CdBiS2Cl (001) [Pnma], thickness t = 12.5 Å by LDA -> valence band maximum below the vacuum level 5.27 eV
CdInAlO4 (11-20) [R3m], thickness t = 6.7 Å by PBE -> valence band maximum below the vacuum level 6.05 eV
layered hexagonal aluminum nitride (10-10), thickness t = 8.6 Å by PBE+D3(BJ) -> valence band maximum below the vacuum level 4.79 eV [experiment: AlN (P63mc): ionisation energy 9.5 eV (air-exposed epitaxial film, unchanged after sputter and anneal, synchrotron ARUPS)]
SnSi2Ge3 (100) [I-4m2], H-terminated 8.1 Å slab by HSE06 -> valence band maximum below the vacuum level 4.75 eV
ordered Sc0.8In0.2N (001) [I4/m], thickness t = 6.8 Å by PBEsol -> valence band maximum below the vacuum level 3.99 eV
wurtzite ZnSe [P63mc], (10-10) surface, 7.0 Å film by HSE06@PBE -> valence band maximum below the vacuum level 6.41 eV [experiment: ZnSe (F-43m): ionisation energy 6.76 eV]
SnGe2S3 (11-20) [P3m1], thickness t = 7.7 Å by LAK -> valence band maximum below the vacuum level 4.87 eV
Na4ZnCdS4 (001) [I222], thickness t = 21.8 Å by r2SCAN -> valence band maximum below the vacuum level 5.05 eV